Computed values

According to PET-OMat-S (machine-learned potential), Hf on the Gd site (Hf_Gd) in MgGdAg [P31m] (1 in 9) (remark: not the ground state) has a substitutional energy of 1.38 eV.
According to TM, Li on the Pd site (Li_Pd) in PdAl2 [Fm-3m] (1 in 8) has an average DOS within approximately ±0.4 eV of the Fermi level of 0.396 states/eV per atom.
According to PBEsol+U, the (11-20) surface of InMnVF6 [P312] (8.2 Å film) has a net magnetization of 0.78 Bohr magnetons per atom.
According to DFT (PBEsol), a (110)-oriented surface of NbRh [Pmma] (6.5 Å film) has a surface energy of 2.84 J/m2.
At the r2SCAN meta-GGA level, MnFe3Ni6 [P2_1/m] shows a formation energy per atom of -0.13 eV/atom.
According to r2SCAN meta-GGA, ZnSiAsP [I2_12_12_1] has an incompressibility of 86 GPa.
At the LAK level, neutral interstitial Ge (Ge_i) in ScRu2Ge2 [I4/mmm] (25-atom cell, from the pure elements) (remark: doubtful: it includes the strain energy of another functional's geometry) shows a ΔE_f of 2.58 eV.
At the DFT (PBEsol) level, NiCu2Zn3 [P4/mmm] shows a wavenumber of the lowest-lying optical phonon at the Brillouin zone centre (negative if imaginary) of 94.17 cm^-1.